According to DFT-PBEsol, orthorhombic Cu1 Fe2 Pd6 (Fmmm) has a density of states within about 0.2 eV of the Fermi level of 0.833 states/eV per atom, a spin polarisation near the Fermi level of -63.23 %, a shear modulus (Hill average) of 61.94 GPa, a Young's modulus (Hill average) of 167.4 GPa, a largest spin moment on one atom of 3.214 μB and a Poisson's ratio (Hill average) of 0.352. According to DFT-HSE06, the (100) facet of tetragonal Au3 Pt1 (I4/mmm) (10.3-Å-thick slab) (remark: doubtful) has a density of states within about 0.2 eV of the Fermi level of 0.205 states/eV per atom. At the DFT-r2SCAN level, the (001) facet of monoclinic Al1 Mg3 Zn1 (C2/m) (8.3-Å-thick slab) shows a density of states within about 0.2 eV of the Fermi level of 0.367 states/eV per atom. At the DFT-r2SCAN level, monoclinic C1 In1 Zr3 (C2/m) shows a density of states within about 0.2 eV of the Fermi level of 0.406 states/eV per atom. According to BLYP, the (110) facet of tetragonal Au2 Mg1 Mn1 (P4/mmm) (4.5-Å-thick slab) (remark: doubtful) has a density of states within about 0.2 eV of the Fermi level of 0.520 states/eV per atom and a spin polarisation near the Fermi level of -31.33 %. According to DFT-HSE06, the (100) facet of tetragonal Ag1 Ba1 Mg1 (P4/nmm) (9.4-Å-thick slab) (remark: doubtful) has a density of states within about 0.2 eV of the Fermi level of 0.497 states/eV per atom. At the DFT-r2SCAN level, monoclinic Co1 Te1 Y3 (P2₁/m) shows a density of states within about 0.2 eV of the Fermi level of 0.704 states/eV per atom. At the DFT-HSE06 level, the (100) facet of tetragonal Cu3 Sn1 (I4/mmm) (9.6-Å-thick slab) shows a density of states within about 0.2 eV of the Fermi level of 0.231 states/eV per atom.